First-principles data

formula, symmetry, functional, result
cubic AgZnCr4Se8, F-43m, r2SCAN, Zn–Se nearest-neighbor distance 2.47 Å; Cr–Se nearest-neighbor distance 2.51 Å; Ag–Se nearest-neighbor distance 2.54 Å
chalcopyrite Ga2AsP, -, r2SCAN, Ga–P nearest-neighbor distance 2.37 Å; Ga–As nearest-neighbor distance 2.45 Å
rhombohedral AuInS2, R-3m, r2SCAN, Au–S nearest-neighbor distance 2.28 Å; In–S nearest-neighbor distance 2.63 Å
Ti3PdAu, I4mm, r2SCAN, Ti–Pd nearest-neighbor distance 2.65 Å; Ti–Au nearest-neighbor distance 2.72 Å; first-neighbor distance r(Ti–Ti) 2.83 Å
WOF4, I4, r2SCAN+rVV10, W–O nearest-neighbor distance 1.72 Å; W–F nearest-neighbor distance 1.85 Å
orthorhombic CsAgCl2, Cmcm, r2SCAN+rVV10, Ag–Cl nearest-neighbor distance 2.52 Å; Cs–Cl nearest-neighbor distance 3.45 Å
orthorhombic Ba5Se4S, Immm, r2SCAN+rVV10, Ba–S nearest-neighbor distance 3.22 Å; Ba–Se nearest-neighbor distance 3.28 Å
La2NiO4, P42/ncm, r2SCAN+U, Ni–O nearest-neighbor distance 1.96 Å; La–O nearest-neighbor distance 2.34 Å
orthorhombic LiAsF6·H2O, Imma, r2SCAN, H–O nearest-neighbor distance 0.97 Å; As–F nearest-neighbor distance 1.73 Å; Li–F nearest-neighbor distance 2.03 Å
triclinic SrWN3, P1, r2SCAN, first-neighbor distance r(N–N) 1.45 Å; W–N nearest-neighbor distance 1.78 Å; Sr–N nearest-neighbor distance 2.57 Å
orthorhombic In2TiO5, Cmcm, r2SCAN, Ti–O nearest-neighbor distance 1.84 Å; In–O nearest-neighbor distance 2.07 Å
triclinic GeV2O6, P-1, r2SCAN+U, V–O nearest-neighbor distance 1.82 Å; Ge–O nearest-neighbor distance 1.88 Å
monoclinic GaAlS3, Cc, r2SCAN, Al–S nearest-neighbor distance 2.18 Å; Ga–S nearest-neighbor distance 2.20 Å
orthorhombic LaBS3, Pna21, r2SCAN, B–S nearest-neighbor distance 1.80 Å; La–S nearest-neighbor distance 2.92 Å
orthorhombic Dy3GaS6, Cmc21, r2SCAN, Ga–S nearest-neighbor distance 2.26 Å; Dy–S nearest-neighbor distance 2.67 Å
monoclinic K2Co3V2O8(OH)2, C2/m, r2SCAN+U, O–H nearest-neighbor distance 0.97 Å; V–O nearest-neighbor distance 1.68 Å; Co–O nearest-neighbor distance 2.04 Å; K–O nearest-neighbor distance 2.65 Å
LiSr4B3N6, Im-3m, r2SCAN, B–N nearest-neighbor distance 1.34 Å; Li–N nearest-neighbor distance 2.38 Å; Sr–N nearest-neighbor distance 2.68 Å
tetragonal Ba4SbPO, I4mm, r2SCAN+rVV10, Ba–O nearest-neighbor distance 2.55 Å; Ba–P nearest-neighbor distance 3.20 Å; Ba–Sb nearest-neighbor distance 3.51 Å
monoclinic Sc5AsS5, C2/m, r2SCAN, Sc–S nearest-neighbor distance 2.55 Å; Sc–As nearest-neighbor distance 2.63 Å
Li3CaMnN3, R-3, r2SCAN, Mn–N nearest-neighbor distance 1.75 Å; Li–N nearest-neighbor distance 1.99 Å; Ca–N nearest-neighbor distance 2.50 Å
rhombohedral PbZnF6, R-3, r2SCAN, Zn–F nearest-neighbor distance 2.01 Å; Pb–F nearest-neighbor distance 2.08 Å
hexagonal InW3O9, P6mm, r2SCAN, W–O nearest-neighbor distance 1.89 Å; In–O nearest-neighbor distance 2.84 Å
LaRhAl4Si2, P4/mmm, r2SCAN, first-neighbor distance r(Si–Si) 2.32 Å; Rh–Al nearest-neighbor distance 2.51 Å; La–Si nearest-neighbor distance 3.22 Å
tetragonal SrLaGaO4, I4mm, r2SCAN, Ga–O nearest-neighbor distance 1.93 Å; La–O nearest-neighbor distance 2.39 Å; Sr–O nearest-neighbor distance 2.43 Å